Simulation summary

1. Zr6Co7Al16 (Fm-3m), +1% uniaxial strain along [001]: PET-MAD-S 1.6 (machine-learned potential) volume 14.9 Å³ per atom
2. In2PAs (P-4m2), +2.25% uniaxial strain along [001]: revPBE+D3(BJ) (remark: without LO-TO splitting) top optical phonon 303 cm⁻¹